Simulation summary

compound & system & method & remark & impurity segregation energy with respect to a substitutional lattice site in bulk RuAl (negative if bound) [eV] \\
\hline
P on the Ru site at the coincidence interface between RuAl(110) and N-terminated TiN(111) & substituting for Ru 0.8 Å from the interface plane, one solute atom per 1.64 nm², matched at 13:21 surface cells, rotated by 11.3°, TiN strained by 1.7% and -1.2% & DFT-r2SCAN & not checked against measurements; an idealized interface, with no sites tried inside the TiN & -0.94 \\
Mn at a Ru site of the [1-10] Σ9 (221) symmetric tilt grain boundary in RuAl with the CsCl structure & Ru-site substitution at the site of greatest compression, GB area per solute 0.80 nm² & DFT-r2SCAN & not checked against measurements & 0.15 \\
copper substituted for aluminum at the coincidence interface of RuAl(110) and oxygen-terminated alpha-quartz SiO2(0001) & most open Al site, solute density 1/1.26 nm⁻², coincidence cell 10:6, twist 0°, ε(SiO2) = 1.1%, -1% & DFT-r2SCAN & not checked against measurements; an idealized interface, with no sites tried inside the SiO2; the partner has distorted; may not be fully relaxed; the host has moments that may be an artifact; the interface was relaxed in a higher electronic state & -0.09 \\